DFT results

MoCl5 adsorbed on a full inhibitor layer of butyl(dimethylamino)dimethylsilane (bound by SiMe2(nBu)(NMe2) → SiC8H20N* + ½ H2; 2.0 per nm²) on bare W(110) slab (lateral cell area 1.48 nm², under 10 Pa of gas) was studied in transition-state theory on r²SCAN+rVV10 (remark: not checked against measurements; the inhibitors move aside, over an unknown barrier; with estimated vibrations), where its log10 of the equilibrium fractional coverage by the intact molecule, ignoring reactions (400 °C) equals 0.0.

Within transition-state theory on HSE06-D3(BJ)//r²SCAN+rVV10, MoCl5 adsorbed on a full inhibitor layer of butylphosphonic acid (bound by BuPO3H2 + OH* → PC4H10O3* + H2O; 0.7 per nm²) on methylated a-SiO2 representing SiOCH, with surface densities of 2.8 nm⁻² for Si-CH3 and 1.4 nm⁻² for OH (lateral cell area 1.45 nm², under 10 Pa of gas) (remark: not checked against measurements; one patch of a glass that a learned potential made; the slab may have a lower form; with estimated vibrations) is found to have a log10 of the equilibrium fractional coverage by the intact molecule, ignoring reactions (400 °C) of -2.5.

Tetraisopropoxohafnium adsorbed on a full inhibitor layer of (dimethylamino)trimethylsilane (bound by SiMe3(NMe2) → SiC5H14N* + ½ H2; 1.9 per nm²), less one molecule per cell, on bare Ru(0001) (1.57 nm² cell, gas at 10 Pa) was studied in transition-state theory on r²SCAN+rVV10 (remark: not checked against measurements; with estimated vibrations), where its log10 of the equilibrium fractional coverage by the intact molecule, ignoring reactions (250 °C) equals 0.0.

MoF6 adsorbed on a full inhibitor layer of ethanol (bound by EtOH + OH* → C2H5O* + H2O; 5.4 per nm²) on amorphous Al2O3 with 7.2 OH per nm² (1.11 nm² cell, gas at 10 Pa) was studied in transition-state theory on r²SCAN+rVV10 (remark: not checked against measurements; one patch of a glass that a learned potential made; the adsorbed precursor has a lower state, perhaps behind a barrier; the slab has a lower form; with estimated vibrations), where its log10 of the equilibrium fractional coverage by the intact molecule, ignoring reactions (400 °C) equals -9.2.

MoO2Br2 adsorbed on a full inhibitor layer of acetic acid (bound by AcOH + NH2* → C2H3O2* + NH3; 4.3 per nm²), less one molecule per cell, on amorphous Si3N4 with 4.3 NH2 and 4.3 NH per nm² (1.16 nm² cell, gas at 10 Pa) was studied in transition-state theory on HSE06-D3(BJ)//r²SCAN+rVV10 (remark: not checked against measurements; one patch of a glass that a learned potential made; the slab has a lower form; with estimated vibrations), where its log10 of the equilibrium fractional coverage by the intact molecule, ignoring reactions (400 °C) equals -2.6.

Bis(cyclopentadienyl)dihydridomolybdenum adsorbed on a full inhibitor layer of butanethiol (bound by BuSH → C4H9S* + ½ H2; 5.6 per nm²), less one molecule per cell, on TiN (100), bare (lateral cell area 1.78 nm², under 10 Pa of gas) was studied in transition-state theory on rev-vdW-DF2//r²SCAN+rVV10 (remark: not checked against measurements; the reference layer relaxed to a lower form; with estimated vibrations), where its log10 of the equilibrium fractional coverage by the intact molecule, ignoring reactions (250 °C) equals -9.6.

Tetrakis(dimethylamido)hafnium adsorbed on a full inhibitor layer of aniline (bound by aniline + OH* → C6H6N* + H2O; 4.2 per nm²) on amorphous HfO2 surface bearing 6.7 OH groups per nm² (lateral cell area 1.19 nm², under 10 Pa of gas) was studied in transition-state theory on optB88-vdW//r²SCAN+rVV10 (remark: not checked against measurements; one patch of a glass that a learned potential made; with estimated vibrations), where its log10 of the equilibrium fractional coverage by the intact molecule, ignoring reactions (250 °C) equals -6.7.

Bis(ethylbenzene)molybdenum adsorbed on bare Mo(110) slab (lateral cell area 1.12 nm², under 10 Pa of gas) was studied in transition-state theory on r²SCAN+rVV10 (remark: a structure isn't fully relaxed; crowded by its periodic images; the adsorbed molecule has a nearly broken bond), where its log10 of the equilibrium fractional coverage by the intact molecule, ignoring reactions (250 °C) equals 0.0.